Relaxed structures from a DFT study of Co (P63/mmc); in shear on (11-20) along [0001]

They can include metastable forms, forms that only their symmetry keeps from distorting, and reference structures, such as a clean host or a free molecule. Many lattices were held, and may come from another functional.

The crystal (Co, net moment 3.1 μB), relaxed in PBEsol with its shear strain held at 1.4% and its other strains free:
{"group": "C2/c", "cell": {"a": 2.458, "b": 4.257, "c": 3.97, "beta": 90.8}, "sites": [["Co", "4e", 0, 0.3334, 0.25]]}

The crystal (Co, net moment 3.1 μB), relaxed in PBEsol with its shear strain held at 3.5% and its other strains free:
{"group": "C2/c", "cell": {"a": 2.458, "b": 4.258, "c": 3.971, "beta": 92.01}, "sites": [["Co", "4e", 0, 0.334, 0.25]]}

The crystal (Co, net moment 3.1 μB), relaxed in PBEsol with its shear strain held at 7% and its other strains free:
{"group": "C2/c", "cell": {"a": 2.458, "b": 4.266, "c": 3.979, "beta": 94.01}, "sites": [["Co", "4e", 0, 0.3362, 0.75]]}

The crystal (Co, net moment 3.2 μB), relaxed in PBEsol with its shear strain held at 10.5% and its other strains free:
{"group": "C2/c", "cell": {"a": 2.457, "b": 4.279, "c": 3.993, "beta": 96.03}, "sites": [["Co", "4e", 0, 0.3398, 0.25]]}

The crystal (Co, net moment 3.2 μB), relaxed in PBEsol with its shear strain held at 14% and its other strains free:
{"group": "C2/c", "cell": {"a": 2.453, "b": 4.296, "c": 4.016, "beta": 98.06}, "sites": [["Co", "4e", 0, 0.3448, 0.25]]}

The crystal (Co, net moment 3.2 μB), relaxed in PBEsol with its shear strain held at 17.5% and its other strains free:
{"group": "C2/c", "cell": {"a": 2.446, "b": 4.315, "c": 4.048, "beta": 100.13}, "sites": [["Co", "4e", 0, 0.3507, 0.25]]}

The crystal (Co, net moment 3.2 μB), relaxed in PBEsol with its shear strain held at 21% and its other strains free:
{"group": "C2/c", "cell": {"a": 2.427, "b": 4.342, "c": 4.1, "beta": 102.28}, "sites": [["Co", "4e", 0, 0.3587, 0.25]]}

The crystal (Co, net moment 3.2 μB), relaxed in PBEsol with its shear strain held at 12.25% and its other strains free:
{"group": "C2/c", "cell": {"a": 2.455, "b": 4.286, "c": 4.004, "beta": 97.04}, "sites": [["Co", "4e", 0, 0.3422, 0.25]]}

The crystal (Co, net moment 3.2 μB), relaxed in PBEsol with its shear strain held at 15.5% and its other strains free:
{"group": "C2/c", "cell": {"a": 2.451, "b": 4.303, "c": 4.029, "beta": 98.94}, "sites": [["Co", "4e", 0, 0.3472, 0.25]]}

The crystal (Co, net moment 3.5 μB), relaxed in r2SCAN with its shear strain held at 1.4% and its other strains free:
{"group": "C2/c", "cell": {"a": 2.469, "b": 4.278, "c": 4.015, "beta": 90.8}, "sites": [["Co", "4e", 0, 0.3336, 0.25]]}

The crystal (Co, net moment 3.5 μB), relaxed in r2SCAN with its shear strain held at 3.5% and its other strains free:
{"group": "C2/c", "cell": {"a": 2.465, "b": 4.287, "c": 4.019, "beta": 92.01}, "sites": [["Co", "4e", 0, 0.3355, 0.25]]}

The crystal (Co, net moment 3.5 μB), relaxed in r2SCAN with its shear strain held at 7% and its other strains free:
{"group": "C2/c", "cell": {"a": 2.459, "b": 4.304, "c": 4.031, "beta": 94.03}, "sites": [["Co", "4e", 0, 0.3391, 0.25]]}

The crystal (Co, net moment 3.6 μB), relaxed in r2SCAN with its shear strain held at 14% and its other strains free:
{"group": "C2/c", "cell": {"a": 2.432, "b": 4.36, "c": 4.101, "beta": 98.17}, "sites": [["Co", "4e", 0, 0.3497, 0.25]]}

The crystal (Co, net moment 3.5 μB), relaxed in r2SCAN with its shear strain held at 8.75% and its other strains free:
{"group": "C2/c", "cell": {"a": 2.456, "b": 4.313, "c": 4.04, "beta": 95.05}, "sites": [["Co", "4e", 0, 0.3408, 0.75]]}

The crystal (Co, net moment 3.6 μB), relaxed in r2SCAN with its shear strain held at 12.25% and its other strains free:
{"group": "C2/c", "cell": {"a": 2.443, "b": 4.34, "c": 4.074, "beta": 97.11}, "sites": [["Co", "4e", 0, 0.3459, 0.75]]}

The crystal (Co, net moment 3.6 μB), relaxed in r2SCAN with its shear strain held at 11.37% and its other strains free:
{"group": "C2/c", "cell": {"a": 2.448, "b": 4.331, "c": 4.062, "beta": 96.59}, "sites": [["Co", "4e", 0, 0.3443, 0.75]]}

The crystal (Co, net moment 3.5 μB), relaxed in r2SCAN with its shear strain held at 10.5% and its other strains free:
{"group": "C2/c", "cell": {"a": 2.451, "b": 4.324, "c": 4.053, "beta": 96.07}, "sites": [["Co", "4e", 0, 0.3429, 0.25]]}

The crystal (Co, net moment 3.3 μB), relaxed in RPBE with its shear strain held at 1.4% and its other strains free:
{"group": "C2/c", "cell": {"a": 2.516, "b": 4.359, "c": 4.072, "beta": 90.8}, "sites": [["Co", "4e", 0, 0.3335, 0.25]]}

The crystal (Co, net moment 3.3 μB), relaxed in RPBE with its shear strain held at 3.5% and its other strains free:
{"group": "C2/c", "cell": {"a": 2.516, "b": 4.362, "c": 4.074, "beta": 92.01}, "sites": [["Co", "4e", 0, 0.3342, 0.75]]}

The crystal (Co, net moment 3.3 μB), relaxed in RPBE with its shear strain held at 7% and its other strains free:
{"group": "C2/c", "cell": {"a": 2.515, "b": 4.371, "c": 4.083, "beta": 94.02}, "sites": [["Co", "4e", 0, 0.3367, 0.25]]}

The crystal (Co, net moment 3.3 μB), relaxed in RPBE with its shear strain held at 10.5% and its other strains free:
{"group": "C2/c", "cell": {"a": 2.512, "b": 4.386, "c": 4.099, "beta": 96.04}, "sites": [["Co", "4e", 0, 0.3407, 0.25]]}

The crystal (Co, net moment 3.3 μB), relaxed in RPBE with its shear strain held at 14% and its other strains free:
{"group": "C2/c", "cell": {"a": 2.508, "b": 4.405, "c": 4.123, "beta": 98.08}, "sites": [["Co", "4e", 0, 0.3453, 0.25]]}

The crystal (Co, net moment 3.4 μB), relaxed in RPBE with its shear strain held at 17.5% and its other strains free:
{"group": "C2/c", "cell": {"a": 2.497, "b": 4.432, "c": 4.159, "beta": 100.16}, "sites": [["Co", "4e", 0, 0.3514, 0.75]]}

The crystal (Co, net moment 3.3 μB), relaxed in RPBE with its shear strain held at 12.25% and its other strains free:
{"group": "C2/c", "cell": {"a": 2.51, "b": 4.395, "c": 4.11, "beta": 97.05}, "sites": [["Co", "4e", 0, 0.3429, 0.25]]}

The crystal (Co, net moment 3.3 μB), relaxed in RPBE with its shear strain held at 15.75% and its other strains free:
{"group": "C2/c", "cell": {"a": 2.504, "b": 4.417, "c": 4.139, "beta": 99.11}, "sites": [["Co", "4e", 0, 0.3481, 0.25]]}

The crystal (Co, net moment 3.4 μB), relaxed in RPBE with its shear strain held at 16.63% and its other strains free:
{"group": "C2/c", "cell": {"a": 2.501, "b": 4.425, "c": 4.149, "beta": 99.63}, "sites": [["Co", "4e", 0, 0.3497, 0.25]]}

The crystal (Co, net moment 3.3 μB), relaxed in RPBE with its shear strain held at 14.97% and its other strains free:
{"group": "C2/c", "cell": {"a": 2.506, "b": 4.412, "c": 4.132, "beta": 98.65}, "sites": [["Co", "4e", 0, 0.3468, 0.75]]}
